| Crystal | Symmetry | System | Functional | Mean atomic volume [Å^3/atom] |
|---|---|---|---|---|
| orthorhombic Zn4MgSe4Te | Imm2 | under biaxial strain of -1.2% in the (001) plane | PBEsol | 24.0 |